DFT results

| Crystal | Case | Theory | Remark | Result |
|---|---|---|---|---|
| amorphous Ga-Zn oxide (Ga:Zn = 5:1) | Ga atom (bonded to 5 O at 1.89 to 1.97 Å) (the lower in coupling of 2 such), defect-free, quenched sample 1 | r2SCAN with semicore states | such values missed their lab check; a learned potential made the glass | gallium-71 quadrupolar coupling C_Q 12.6 MHz |
| amorphous indium gallium zinc oxide with an atomic ratio of In:Ga:Zn = 5:1:3 | O atom (bonded to 4 In; 2.79 Å from the defect) at interstitial H (charge +1; as a hydroxyl; nearest metals In at 2.6 Å, Zn at 2.6 Å, In at 2.6 Å, In at 2.6 Å and In at 2.7 Å) | HSE06 on r2SCAN geometries | such values missed their lab check; a learned potential made the glass | C_Q (e²qQ/h) of ¹⁷O 1.85 MHz |